hydroxylated α-quartz SiO2(0001) (9.7 geminal silanols/nm²), etch step (*O)SiF3 + CH3F(g) → *OCH3 + SiF4(g) (CH3F breaking the last Si-O back bond; once the site has reacted with 1 HF), 1.44 nm² cell by rev-vdW-DF2//r2SCAN+rVV10 (remark: not checked against measurements; a better way to the gas may need less; other bonds change too) -> desorption energy of the gaseous product 0.22 eV
a-Si3N4 (NH2 areal density = 4.3 nm⁻², NH areal density = 4.3 nm⁻²), etch step (*N)2(*NH)Si(NH2) + HF(g) + NH3(g) → (*N)(*NH)SiF(NH2) + *NH + NH3(g) (HF breaking the Si-N back bond (to *N), with NH3 as the proton's relay), at the Si that starts bonded to N at 1.71, N at 1.71, N at 1.81 and N at 1.85 Å, whose 1.81 Å bond breaks, 1.16 nm² cell by rev-vdW-DF2//r2SCAN+rVV10 (remark: not checked against measurements; a better way to the gas may need less; its edge-sharing tetrahedra may be unusually reactive; one patch of a glass that a learned potential made; one site of one small amorphous model; the surface is metastable, as it has a lower form) -> desorption energy of the gaseous product 0.55 eV